{"compound": "TaMnSe5", "space_group": "P21/m, monoclinic", "system": "uniaxial [010] strain of -0.75%", "method": "rVV10", "remark": "not the ground state", "net magnetization [Bohr magnetons per atom]": 0.52}
{"compound": "Mg2Ti2Ir2InAl", "space_group": "P-4m2, tetragonal", "method": "LAK", "remark": "doubtful", "electron band mass [m₀]": 2.28}
{"compound": "Bi3Sb2Se", "space_group": "Immm, orthorhombic", "method": "DFT (PBEsol)", "cell volume per atom [Å³/atom]": 30.0}
{"compound": "CoNi3GeSi3", "space_group": "R3", "system": "-3% biaxial strain in the (0001) plane", "method": "DFT-LDA", "density of states within about 0.2 eV of the Fermi energy [states/eV per atom]": 0.398}
{"compound": "NiAl4", "space_group": "I4/m, tetragonal", "method": "HSE12s", "calculated energy band gap [eV]": 0.00}
{"compound": "Ag6Co", "space_group": "R-3, rhombohedral", "method": "DFT (PBEsol)", "remark": "doubtful: two programs disagree under PBEsol", "density of states within about 0.2 eV of the Fermi energy [states/eV per atom]": 0.646}
{"compound": "Hf2IrSi2", "space_group": "P4/mbm, tetragonal", "method": "MS-B86bl", "remark": "doubtful: it includes the strain energy of another functional's geometry", "E_f [eV atom⁻¹]": -0.97}
{"compound": "Xe (xenon)", "space_group": "Fm-3m, cubic", "method": "HSE06+D3", "50th-percentile optical transition energy [eV]": 11.57, "E − E_bcc [meV per atom]": -4.49}
{"compound": "Ca2TiO4", "space_group": "I4/mmm, tetragonal", "method": "r2SCAN meta-GGA", "calculated energy band gap [eV]": 2.37}
{"compound": "HgSnS", "space_group": "P3m1, trigonal", "method": "TASK", "calculated energy band gap [eV]": 0.73}
{"compound": "BaCu3O4", "space_group": "Cmmm", "method": "PBEsol+DMFT", "largest persistent d-electron local moment in the paramagnet [μB]": 0.462, "max. d-shell μ_inst [μB]": 0.910, "quasiparticle mass renormalization": 3.167}
{"compound": "TiBi2ScO6", "space_group": "R3, rhombohedral", "method": "MACE-MPA-0 (machine-learned potential)", "remark": "doubtful: it relaxed to a cell whose proportions differ from the given one's by over 8%", "Voigt–Reuss–Hill shear modulus [GPa]": 36.84, "Young's modulus (Voigt–Reuss–Hill average) [GPa]": 96.33, "elastic stiffness constant C11 [GPa]": 179.7, "elastic stiffness constant C12 [GPa]": 90.18, "elastic stiffness constant C13 [GPa]": 37.58, "elastic stiffness constant C33 [GPa]": 107.0}
{"compound": "C4Se6", "space_group": "P21/c, monoclinic", "method": "HSE06+D3(BJ)", "calculated min. direct gap [eV]": 1.797, "50th-percentile optical transition energy [eV]": 4.744}
{"compound": "Cd5ZnS3Se3", "space_group": "P3m1, trigonal", "system": "-2.25% equibiaxial strain in (10-10)", "method": "TPSS", "electron band mass [m₀]": 0.12}
{"compound": "C8H6I2N2", "space_group": "Pca21", "method": "rVV10", "K_0 [GPa]": 11}
{"compound": "Nb2ZrSeTe5", "space_group": "P3m1, trigonal", "method": "r2SCAN+D3(BJ)", "density of states within about 0.2 eV of the Fermi energy [states/eV per atom]": 0.609}